Simulation summary

| compound | system | method | remark | result |
|---|---|---|---|---|
| clean Si(100) (p(2×2), buckled dimers) | one impact of a neutral 25 eV Ne atom, at normal incidence, lateral offsets 1.79 Å from Si at the top and 0.84 Å from Si 1.4 Å down from the top, surface at 0 K | r²SCAN molecular dynamics | one trajectory, not a mean | Ne projectile depth at deepest penetration (from the topmost host atom, positive downward) 1.58 angstrom; minimum projectile–Si distance along the trajectory 1.40 angstrom; maximum recoil energy of any Si target atom 4.31 eV |
| free h-BN monolayer in vacuum | one impact of a neutral 25 eV Ne atom, incident along the normal, on a line that passes 0.71 Å from B at the top and 0.73 Å from N at the top, slab at 0 K | r²SCAN molecular dynamics | one trajectory, not a mean | Ne projectile depth at deepest penetration (from the topmost host atom, positive downward) -0.73 angstrom; minimum projectile–B distance along the trajectory 1.20 angstrom; minimum projectile–N distance along the trajectory 1.45 angstrom; maximum recoil energy of any B target atom 4.13 eV; maximum recoil energy of any N target atom 9.58 eV |